Relaxed structures from a DFT study of interstitial Ru at the 90° Shockley partial in Si (Fd-3m)

They can include metastable forms and reference structures, such as a clean host or a free molecule. Learned potentials proposed many of the starting structures, and made any amorphous part.

The defect in the dipole's cell (RuSi576, charge +2), relaxed in r2SCAN:
577
Lattice="18.8602 -18.9094 0.0129 21.0645 18.9094 -0.0214 0 0 15.3992" pbc="T T T"
Si 21.824 -15.344 0.012
Si 15.065 -12.991 0.015
Si 21.731 -12.986 0.012
Si 17.287 -12.201 0.013
Si 23.917 -12.156 0.014
Si 10.545 -9.852 0.02
Si 17.263 -9.835 0.013
Si 23.899 -9.813 0.014
Si 19.491 -9.051 0.015
Si 19.532 -6.69 0.02
Si 26.141 -6.688 0.014
Si 8.262 -5.874 0.01
Si 15.078 -5.9 0.01
Si 21.764 -5.898 0.021
Si 28.355 -5.922 0.034
Si 28.415 -3.576 0.046
Si 15.18 -3.535 0.013
Si 21.881 -3.538 0.029
Si 3.698 -2.756 0.015
Si 17.457 -2.764 0.019
Si 24.121 -2.746 0.027
Si 17.755 -0.416 0.032
Si 24.519 -0.407 -0.002
Si 1.13 0.405 0.024
Si 20.001 0.385 0.025
Si 20.25 2.737 0.019
Si 27.028 2.703 -0.002
Si 34.012 2.707 0.008
Si 13.731 2.886 0.022
Si 22.492 3.537 0.02
Si 15.94 3.593 0.015
Si 36.219 3.553 -0.003
Si 29.355 5.84 0.024
Si 16.006 5.927 0.011
Si 22.606 5.896 0.014
Si 18.22 6.687 0.009
Si 24.843 6.688 0.013
Si 31.599 6.659 0.003
Si 18.255 9.027 0.002
Si 11.635 9.066 0
Si 24.887 9.054 0.004
Si 13.854 9.796 0.012
Si 20.459 9.831 0.003
Si 27.118 9.847 0.008
Si 13.849 12.12 0.028
Si 20.441 12.184 -0.004
Si 27.105 12.219 -0.005
Si 22.644 12.988 -0.006
Si 22.56 15.345 -0.013
Si 30.636 -2.863 0.133
Si 3.377 -0.397 0.077
Si 7.617 0.428 0.062
Si 29.333 3.44 0.05
Si 13.339 0.603 0.271
Si 31.221 -0.613 0.546
Si 11.122 0.611 1.26
Si 33.412 -0.634 1.585
Si 11.725 -3.427 1.809
Si 10.561 2.862 1.761
Si 16.312 -16.154 1.931
Si 18.514 -15.345 1.931
Si 18.413 -12.988 1.935
Si 25.016 -12.953 1.926
Si 13.89 -12.25 1.938
Si 20.623 -12.195 1.937
Si 13.892 -9.86 1.932
Si 20.599 -9.837 1.938
Si 27.185 -9.811 1.917
Si 16.133 -9.063 1.941
Si 29.4 -9.081 1.939
Si 9.422 -9.029 1.941
Si 22.81 -9.034 1.942
Si 16.176 -6.688 1.947
Si 22.854 -6.681 1.946
Si 9.437 -6.628 1.93
Si 18.426 -5.91 1.947
Si 25.074 -5.891 1.943
Si 11.691 -5.826 1.873
Si 4.848 -3.534 1.942
Si 33.793 -2.927 1.883
Si 14.064 -2.708 1.915
Si 21.085 -0.404 1.947
Si 23.371 0.388 1.917
Si 37.753 0.404 1.905
Si 16.957 2.745 1.945
Si 23.604 2.743 1.932
Si 4.074 2.763 1.926
Si 32.731 3.405 1.923
Si 19.184 3.531 1.945
Si 25.877 3.511 1.915
Si 6.224 3.613 1.903
Si 12.698 3.722 1.925
Si 32.715 5.816 1.92
Si 19.291 5.884 1.937
Si 25.967 5.886 1.926
Si 12.723 6.029 1.935
Si 14.942 6.72 1.937
Si 21.512 6.685 1.937
Si 28.219 6.668 1.937
Si 8.335 6.773 1.868
Si 14.955 9.044 1.94
Si 21.558 9.043 1.929
Si 28.254 9.057 1.927
Si 17.159 9.813 1.919
Si 23.779 9.843 1.929
Si 17.14 12.149 1.901
Si 23.767 12.205 1.92
Si 19.326 12.965 1.914
Si 25.986 13.011 1.924
Si 19.24 15.314 1.896
Si 21.418 16.135 1.899
Si 21.112 18.494 1.897
Si 29.406 -6.755 1.954
Si 31.623 -6.064 1.985
Si 31.638 -3.756 2.028
Si 18.539 -3.547 1.955
Si 25.182 -3.535 1.956
Si 20.796 -2.753 1.952
Si 27.406 -2.756 1.98
Si 7.069 -2.703 1.955
Si 14.528 -0.38 2.016
Si 27.776 -0.414 2.01
Si 4.494 0.419 1.998
Si 16.747 0.391 1.972
Si 30.4 2.668 2.031
Si 6.8 -0.338 2.106
Si 30.045 0.328 2.29
Si 11.231 -0.345 3.467
Si 34.339 0.33 3.571
Si 36.615 -0.449 3.738
Si 9.46 3.682 3.699
Si 19.646 -16.15 3.848
Si 12.769 -9.042 3.85
Si 12.795 -6.639 3.829
Si 34.869 -3.685 3.811
Si 10.665 -2.652 3.757
Si 1.114 0.402 3.822
Si 33.954 2.669 3.819
Si 13.674 2.776 3.832
Si 36.18 3.518 3.821
Si 9.44 6.007 3.769
Si 31.571 6.648 3.836
Si 18.241 9.016 3.847
Si 24.906 9.064 3.849
Si 20.43 12.171 3.837
Si 27.15 12.258 3.845
Si 16.048 12.896 3.831
Si 22.632 12.975 3.839
Si 22.54 15.33 3.82
Si 18.139 16.116 3.811
Si 21.831 -15.339 3.86
Si 15.041 -13.027 3.859
Si 21.727 -12.986 3.861
Si 17.268 -12.222 3.857
Si 23.922 -12.182 3.861
Si 10.536 -9.861 3.861
Si 17.256 -9.856 3.86
Si 23.898 -9.834 3.863
Si 19.484 -9.063 3.863
Si 26.1 -9.042 3.85
Si 19.533 -6.702 3.866
Si 26.127 -6.704 3.87
Si 28.339 -5.963 3.882
Si 15.057 -5.88 3.869
Si 21.761 -5.899 3.869
Si 8.326 -5.8 3.865
Si 28.392 -3.629 3.902
Si 15.135 -3.503 3.877
Si 21.882 -3.543 3.875
Si 8.318 -3.387 3.854
Si 3.671 -2.768 3.854
Si 17.43 -2.753 3.877
Si 24.118 -2.741 3.879
Si 3.344 -0.409 3.86
Si 17.725 -0.404 3.932
Si 24.387 -0.392 3.881
Si 13.428 0.419 3.907
Si 19.997 0.386 3.888
Si 26.635 0.406 3.88
Si 20.263 2.738 3.868
Si 26.938 2.751 3.877
Si 7.286 2.893 3.856
Si 15.892 3.541 3.864
Si 22.508 3.537 3.859
Si 29.225 3.51 3.904
Si 15.985 5.892 3.864
Si 22.618 5.9 3.858
Si 29.313 5.882 3.884
Si 18.202 6.669 3.857
Si 24.859 6.69 3.852
Si 11.635 6.767 3.857
Si 11.635 9.087 3.863
Si 13.861 9.791 3.873
Si 20.449 9.817 3.851
Si 27.142 9.869 3.853
Si 13.859 12.108 3.891
Si 30.595 -2.939 3.964
Si 7.702 0.606 4.123
Si 30.958 -0.655 4.287
Si 9.904 0.605 5.127
Si 33.154 -0.647 5.283
Si 10.438 2.85 5.631
Si 16.295 -16.19 5.741
Si 11.717 -3.439 5.741
Si 33.757 -2.89 5.696
Si 37.711 0.369 5.652
Si 32.638 3.4 5.709
Si 8.348 6.747 5.718
Si 19.252 15.305 5.731
Si 21.43 16.124 5.745
Si 21.118 18.48 5.709
Si 18.499 -15.364 5.763
Si 18.391 -13.007 5.782
Si 25.012 -12.944 5.798
Si 13.864 -12.283 5.778
Si 20.607 -12.208 5.787
Si 13.882 -9.883 5.774
Si 20.588 -9.849 5.789
Si 27.19 -9.829 5.767
Si 16.122 -9.084 5.781
Si 29.396 -9.071 5.797
Si 9.42 -9.043 5.789
Si 22.801 -9.044 5.787
Si 16.173 -6.708 5.783
Si 22.844 -6.69 5.795
Si 29.403 -6.749 5.81
Si 9.435 -6.643 5.786
Si 31.62 -6.067 5.839
Si 18.421 -5.925 5.788
Si 25.062 -5.894 5.794
Si 11.684 -5.837 5.765
Si 4.826 -3.551 5.773
Si 18.538 -3.562 5.79
Si 25.166 -3.543 5.812
Si 20.791 -2.761 5.794
Si 27.39 -2.766 5.827
Si 7.035 -2.707 5.768
Si 14.025 -2.703 5.824
Si 21.067 -0.409 5.804
Si 27.625 -0.414 5.848
Si 4.315 0.407 5.814
Si 23.304 0.404 5.797
Si 16.946 2.737 5.792
Si 30.31 2.67 5.836
Si 4.067 2.77 5.775
Si 23.578 2.756 5.799
Si 19.179 3.526 5.787
Si 25.839 3.548 5.803
Si 6.226 3.63 5.8
Si 12.652 3.578 5.76
Si 32.681 5.811 5.755
Si 12.695 5.924 5.768
Si 19.289 5.885 5.784
Si 25.949 5.91 5.793
Si 14.911 6.682 5.79
Si 21.514 6.68 5.783
Si 28.201 6.685 5.808
Si 14.938 9.02 5.8
Si 21.556 9.04 5.777
Si 28.246 9.064 5.787
Si 17.151 9.787 5.774
Si 23.778 9.833 5.775
Si 17.142 12.125 5.755
Si 23.758 12.196 5.764
Si 19.326 12.952 5.758
Si 25.976 12.995 5.768
Si 31.633 -3.761 5.866
Si 6.525 -0.375 5.881
Si 16.589 0.395 5.856
Si 14.266 -0.342 5.953
Si 29.861 0.342 6.072
Si 9.813 -0.376 7.313
Si 33.185 0.358 7.424
Si 36.69 -0.52 7.541
Si 34.857 -3.659 7.632
Si 10.416 -2.683 7.598
Si 36.096 3.386 7.612
Si 9.458 3.676 7.59
Si 9.434 5.999 7.645
Si 19.62 -16.159 7.688
Si 21.816 -15.35 7.711
Si 14.975 -13.112 7.712
Si 21.723 -12.992 7.709
Si 17.218 -12.274 7.702
Si 23.913 -12.158 7.712
Si 10.534 -9.869 7.713
Si 17.224 -9.888 7.708
Si 23.899 -9.814 7.713
Si 12.772 -9.067 7.696
Si 19.458 -9.087 7.711
Si 26.11 -9.027 7.691
Si 12.814 -6.678 7.675
Si 19.509 -6.718 7.717
Si 26.147 -6.683 7.712
Si 8.262 -5.881 7.709
Si 15.07 -5.908 7.708
Si 21.74 -5.917 7.718
Si 28.365 -5.916 7.731
Si 21.854 -3.557 7.726
Si 8.191 -3.508 7.696
Si 15.174 -3.54 7.71
Si 3.689 -2.761 7.711
Si 17.449 -2.768 7.714
Si 24.086 -2.753 7.729
Si 17.742 -0.418 7.724
Si 24.319 -0.398 7.744
Si 1.072 0.392 7.689
Si 19.98 0.388 7.714
Si 26.555 0.4 7.738
Si 20.248 2.738 7.719
Si 26.927 2.742 7.737
Si 33.702 2.681 7.694
Si 7.332 2.79 7.698
Si 13.738 2.887 7.722
Si 22.491 3.542 7.725
Si 15.948 3.592 7.715
Si 16.011 5.926 7.715
Si 22.606 5.9 7.716
Si 29.309 5.868 7.742
Si 31.567 6.636 7.699
Si 11.64 6.739 7.688
Si 18.222 6.692 7.71
Si 24.844 6.688 7.722
Si 18.252 9.037 7.706
Si 11.643 9.063 7.695
Si 24.887 9.053 7.709
Si 13.856 9.808 7.731
Si 20.458 9.834 7.702
Si 27.12 9.838 7.717
Si 20.434 12.19 7.694
Si 27.106 12.21 7.699
Si 16.043 12.912 7.665
Si 22.641 12.983 7.692
Si 22.548 15.342 7.679
Si 18.168 16.074 7.665
Si 28.447 -3.566 7.751
Si 30.67 -2.811 7.784
Si 3.341 -0.405 7.77
Si 7.627 0.428 7.769
Si 29.226 3.489 7.774
Si 13.848 12.139 7.759
Si 30.972 -0.468 8.034
Si 13.35 0.604 7.97
Ru 35.313 0.974 8.534
Si 11.134 0.612 8.959
Si 11.727 -3.429 9.507
Si 34.069 -0.669 9.482
Si 10.569 2.863 9.461
Si 21.018 18.488 9.544
Si 16.191 -16.194 9.627
Si 18.457 -15.393 9.595
Si 18.369 -13.026 9.622
Si 25.016 -12.953 9.621
Si 13.864 -12.276 9.64
Si 20.593 -12.226 9.627
Si 13.883 -9.878 9.625
Si 20.577 -9.861 9.632
Si 27.194 -9.804 9.612
Si 16.122 -9.078 9.636
Si 22.792 -9.054 9.636
Si 29.417 -9.077 9.63
Si 9.423 -9.038 9.643
Si 16.167 -6.699 9.642
Si 22.835 -6.699 9.641
Si 29.431 -6.749 9.641
Si 9.438 -6.635 9.629
Si 18.414 -5.92 9.643
Si 25.055 -5.909 9.635
Si 11.691 -5.829 9.569
Si 25.159 -3.555 9.644
Si 4.842 -3.535 9.64
Si 33.838 -2.951 9.613
Si 14.065 -2.709 9.614
Si 27.623 -0.415 9.639
Si 16.961 2.742 9.646
Si 4.065 2.761 9.622
Si 19.185 3.532 9.648
Si 6.221 3.612 9.6
Si 12.704 3.723 9.626
Si 32.673 5.841 9.646
Si 19.293 5.886 9.638
Si 12.727 6.031 9.635
Si 14.946 6.721 9.64
Si 21.513 6.688 9.641
Si 8.339 6.778 9.564
Si 14.957 9.047 9.648
Si 21.557 9.048 9.632
Si 28.253 9.051 9.647
Si 17.156 9.829 9.626
Si 23.778 9.845 9.633
Si 17.13 12.173 9.616
Si 23.763 12.209 9.622
Si 19.324 12.964 9.624
Si 25.984 13.009 9.624
Si 19.23 15.314 9.625
Si 21.406 16.138 9.593
Si 31.625 -5.955 9.7
Si 18.524 -3.556 9.652
Si 20.774 -2.761 9.65
Si 27.381 -2.775 9.667
Si 7.065 -2.705 9.652
Si 14.533 -0.38 9.718
Si 21.002 -0.405 9.664
Si 4.472 0.415 9.685
Si 16.753 0.388 9.676
Si 23.242 0.405 9.655
Si 37.582 0.361 9.675
Si 30.321 2.674 9.734
Si 23.578 2.752 9.657
Si 32.632 3.446 9.672
Si 25.853 3.534 9.675
Si 25.956 5.9 9.653
Si 28.216 6.66 9.68
Si 31.608 -3.603 9.756
Si 6.786 -0.341 9.8
Si 29.874 0.338 9.97
Si 11.236 -0.346 11.165
Si 9.461 3.685 11.394
Si 19.596 -16.161 11.534
Si 21.8 -15.352 11.545
Si 26.087 -9.068 11.543
Si 12.772 -9.038 11.546
Si 12.796 -6.637 11.525
Si 8.319 -3.387 11.55
Si 3.664 -2.763 11.549
Si 10.667 -2.652 11.454
Si 3.307 -0.41 11.535
Si 1.051 0.393 11.501
Si 26.54 0.376 11.541
Si 34.419 0.413 11.499
Si 33.961 2.746 11.538
Si 13.676 2.776 11.533
Si 36.181 3.551 11.548
Si 9.441 6.01 11.466
Si 18.24 9.021 11.548
Si 20.428 12.177 11.548
Si 27.15 12.262 11.548
Si 22.627 12.985 11.538
Si 22.527 15.345 11.527
Si 15.051 -12.998 11.562
Si 21.709 -12.999 11.553
Si 17.276 -12.217 11.555
Si 23.909 -12.199 11.553
Si 10.534 -9.851 11.572
Si 17.259 -9.852 11.556
Si 23.883 -9.853 11.557
Si 19.484 -9.065 11.559
Si 19.528 -6.704 11.563
Si 26.101 -6.739 11.559
Si 28.319 -6.032 11.56
Si 15.059 -5.88 11.567
Si 21.753 -5.907 11.565
Si 8.327 -5.8 11.563
Si 28.349 -3.724 11.572
Si 34.86 -3.658 11.592
Si 21.866 -3.551 11.568
Si 15.135 -3.503 11.576
Si 17.429 -2.755 11.58
Si 24.095 -2.757 11.568
Si 17.714 -0.404 11.649
Si 24.314 -0.403 11.563
Si 36.663 -0.441 11.64
Si 13.432 0.418 11.61
Si 19.977 0.388 11.621
Si 20.256 2.739 11.578
Si 26.958 2.713 11.606
Si 7.285 2.895 11.551
Si 15.894 3.537 11.564
Si 22.498 3.543 11.582
Si 29.331 5.838 11.623
Si 15.987 5.886 11.562
Si 22.615 5.905 11.568
Si 18.202 6.672 11.557
Si 24.855 6.7 11.573
Si 31.576 6.664 11.575
Si 11.636 6.772 11.555
Si 11.637 9.093 11.562
Si 24.904 9.071 11.559
Si 13.855 9.817 11.567
Si 20.448 9.822 11.555
Si 27.142 9.874 11.563
Si 13.85 12.144 11.59
Si 16.044 12.919 11.562
Si 18.145 16.115 11.561
Si 30.489 -2.864 11.708
Si 29.284 3.439 11.69
Si 7.699 0.606 11.812
Si 29.94 -0.617 12.191
Si 9.902 0.605 12.819
Si 27.744 -0.593 13.278
Si 10.435 2.851 13.327
Si 11.718 -3.438 13.44
Si 33.452 -0.44 13.409
Si 8.345 6.748 13.416
Si 16.298 -16.158 13.487
Si 18.502 -15.354 13.477
Si 18.404 -12.995 13.483
Si 25.007 -12.944 13.494
Si 13.929 -12.198 13.488
Si 20.615 -12.207 13.486
Si 13.912 -9.825 13.473
Si 20.587 -9.85 13.488
Si 27.189 -9.826 13.465
Si 16.15 -9.051 13.482
Si 22.797 -9.057 13.484
Si 29.398 -9.064 13.498
Si 9.421 -9.032 13.496
Si 16.188 -6.684 13.482
Si 22.83 -6.708 13.492
Si 29.404 -6.74 13.508
Si 9.435 -6.636 13.488
Si 31.616 -6.013 13.528
Si 18.435 -5.91 13.489
Si 25.043 -5.935 13.487
Si 11.686 -5.835 13.464
Si 18.548 -3.551 13.492
Si 25.118 -3.596 13.498
Si 4.824 -3.542 13.47
Si 27.332 -2.879 13.485
Si 20.802 -2.756 13.499
Si 33.726 -2.805 13.461
Si 7.035 -2.703 13.462
Si 14.026 -2.704 13.525
Si 21.093 -0.407 13.522
Si 4.299 0.407 13.497
Si 23.344 0.396 13.524
Si 37.792 0.407 13.494
Si 16.941 2.736 13.496
Si 23.595 2.75 13.506
Si 4.051 2.771 13.464
Si 19.171 3.527 13.492
Si 25.862 3.53 13.514
Si 32.838 3.529 13.497
Si 6.216 3.629 13.49
Si 12.648 3.58 13.459
Si 12.692 5.926 13.468
Si 19.286 5.884 13.484
Si 25.961 5.898 13.499
Si 32.77 5.901 13.481
Si 14.908 6.681 13.481
Si 21.509 6.682 13.488
Si 28.213 6.675 13.519
Si 14.937 9.019 13.486
Si 21.555 9.041 13.479
Si 28.252 9.06 13.491
Si 17.151 9.787 13.476
Si 23.774 9.842 13.477
Si 17.145 12.123 13.47
Si 23.756 12.206 13.464
Si 19.327 12.96 13.473
Si 25.975 13.005 13.465
Si 19.251 15.314 13.472
Si 21.431 16.135 13.463
Si 21.159 18.499 13.452
Si 31.601 -3.691 13.573
Si 6.516 -0.372 13.564
Si 16.585 0.394 13.57
Si 30.621 2.692 13.58
Si 14.263 -0.343 13.659
Si 31.275 0.39 13.8
Si 9.805 -0.375 15.005
Si 34.844 -3.661 15.346
Si 10.416 -2.681 15.295
Si 26.87 0.335 15.342
Si 34.568 0.381 15.265
Si 9.451 3.674 15.285
Si 9.428 5.998 15.345
Si 19.637 -16.148 15.405
Si 12.783 -9.048 15.4
Si 26.108 -9.03 15.393
Si 12.82 -6.665 15.378
Si 8.19 -3.502 15.394
Si 36.761 -0.427 15.382
Si 7.322 2.791 15.393
Si 11.634 6.741 15.388
Si 16.04 12.913 15.37
Si 18.133 16.117 15.377
